First-principles data

Ca5Al2Bi6 in Pbam, (130) surface / DFT-r2SCAN / E_vac − E_F 4.1 eV